Computed values

Crystal	Case	Theory	Remark	Distance from the Li atom to its nearest neighbour, N (charge +3) [Å]	Displacement of the Li atom from the lattice site (charge +3) [Å]	Distance from the Li atom to its nearest neighbour, N (charge +2) [Å]	Displacement of the Li atom from the lattice site (charge +2) [Å]	Distance from the Li atom to its nearest neighbour, N (charge 0) [Å]	Displacement of the Li atom from the lattice site (charge 0) [Å]
alpha-trisilicon tetranitride	Li on the Si site ($\mathrm{Li_{Si}}$), at the 6c position, 4 × N at ⟨d⟩ = 1.74 Å	r²SCAN	this charge state isn't settled	2.00	2.12	1.99	1.91	1.89	1.23